DFT results

Ag5Sn (C2)
functional: r2SCAN+SOC
remark: doubtful: it includes the strain energy of another functional's geometry
formation energy from the elements: 0.02 eV/atom

BaSr2Al3Sn3H3 (R3)
functional: r2SCAN
formation energy from the elements: -0.57 eV/atom

Cd5ZnSe3STe2 (Cm)
functional: rev-vdW-DF2
formation energy from the elements: -0.53 eV/atom

FrCdCl3 (P63/mmc)
functional: r2SCAN
formation energy from the elements: -1.78 eV/atom

CsZnCuSe2 (Cmme)
functional: HSE06
formation energy from the elements: -0.88 eV/atom

KAgZn3S3O (Cm)
functional: PBEsol
formation energy from the elements: -0.79 eV/atom

scandium orthoniobate (ScNbO4) (Pnc2)
functional: RPA@r2SCAN
formation energy from the elements: -3.28 eV/atom

TaCu3 (P4/mmm)
functional: r2SCAN
formation energy from the elements: 0.09 eV/atom

LaNiZnGa2 (I-4m2)
functional: MACE-MPA-0 (machine-learned potential)
formation energy from the elements: -0.51 eV/atom

boron monoselenide (BSe) (Fmm2)
functional: rev-vdW-DF2
formation energy from the elements: -0.14 eV/atom

SnGe3Si (Imm2)
functional: SOGGA
formation energy from the elements: 0.06 eV/atom

Cd6S5Se (P31m)
functional: SevenNet-0 (machine-learned potential)
formation energy from the elements: -0.64 eV/atom

Rb2RuO2Cl4 (I4/mmm)
functional: r2SCAN
formation energy from the elements: -1.43 eV/atom

Al4N2PAs (R3m)
functional: PBEsol+D3(BJ)
remark: doubtful: it includes the strain energy of another functional's geometry
formation energy from the elements: -0.61 eV/atom

In2Al4N3P3 (P3m1)
functional: MACE-MPA-0 (machine-learned potential)
formation energy from the elements: -0.46 eV/atom

Rb2AuAgSe2 (C2/m)
functional: optB88-vdW
formation energy from the elements: -0.77 eV/atom

Al4TeSe2S (Pm)
functional: rVV10
formation energy from the elements: -0.69 eV/atom

Bi2InTe2Se2Cl (Cm)
functional: PET-MAD-S 1.6 (machine-learned potential)
formation energy from the elements: -0.52 eV/atom

PbZnSe2 (P63mc)
functional: PET-OMAD-S (machine-learned potential)
formation energy from the elements: -0.43 eV/atom

Mg3Cu2Pb (P4/mmm)
functional: PET-OMAD-S (machine-learned potential)
formation energy from the elements: -0.05 eV/atom

CaTl2SiSe4 (I-42m)
functional: r2SCAN
formation energy from the elements: -0.95 eV/atom

CdZn6O7 (R3m)
functional: GAM
remark: doubtful: it includes the strain energy of another functional's geometry
formation energy from the elements: -1.19 eV/atom

SrGa2Te4 (Cccm)
functional: MS0
formation energy from the elements: -0.79 eV/atom

AlGe2Sb (I-42d)
functional: SevenNet-l3i5 (machine-learned potential)
formation energy from the elements: 0.02 eV/atom

yttrium hafnate (Y2Hf2O7) (C2/m)
functional: r2SCAN
formation energy from the elements: -3.75 eV/atom

NbWCN (Amm2)
functional: r2SCAN+SOC
formation energy from the elements: -0.66 eV/atom

BaPt2As2 (I4/mmm)
functional: HSE06
remark: doubtful: it includes the strain energy of another functional's geometry
formation energy from the elements: -0.86 eV/atom

Mg2RuCd (Imm2)
functional: r2SCAN
formation energy from the elements: 0.01 eV/atom

KAgPtF6 (P312)
functional: rev-vdW-DF2
formation energy from the elements: -1.73 eV/atom

Ti2Os3P2 (R3m)
functional: HSE06
formation energy from the elements: -0.60 eV/atom

lithium selenoindate (LiInSe2) (R-3m)
functional: PBEsol
formation energy from the elements: -0.81 eV/atom

L12 TiAl3 (Pm-3m)
functional: SevenNet-0 (machine-learned potential)
formation energy from the elements: -0.47 eV/atom
measured: TiAl3 (I4/mmm): formation enthalpy = -34 kcal/mol